We ran r2SCAN on Ti4V2Al3C3 (space group C2/c, No. 15) and found that its DOS at the Fermi level is 0.45 per eV per atom.

When Pt4Ag7 (space group Cm, No. 8) is calculated with r2SCAN, the DOS at the Fermi level is 0.38 per eV per atom.

When BaAg2In6 (space group P4/mmm, No. 123) is calculated with r2SCAN, the DOS at the Fermi level is 0.33 per eV per atom.

We ran r2SCAN on Ni5RuRh6 (space group Cmmm, No. 65) and found that its DOS at the Fermi level is 1.01 per eV per atom.

When Rh3PdSb2 (space group Pmc2_1, No. 26) is calculated with r2SCAN, the DOS at the Fermi level is 0.29 per eV per atom.

When La2WCrC3 (space group Cm, No. 8) is calculated with r2SCAN, the DOS at the Fermi level is 0.45 per eV per atom.

We ran r2SCAN on Co2Rh9Ir (space group P4/mmm, No. 123) and found that its DOS at the Fermi level is 0.97 per eV per atom.

We ran r2SCAN on Sc4BiSbN (space group Cmcm, No. 63) and found that its DOS at the Fermi level is 0.68 per eV per atom.